DFT results

Task: estimate the SevenNet-l3i5+D3(BJ) (machine-learned potential) result for CeOI2 (space group R3m).
Answer: ΔEf -2.25 eV/atom

Task: estimate the PET-OMat-S (machine-learned potential) result for Hf2FeMg (space group P4/mmm).
Answer: ΔEf -0.03 eV/atom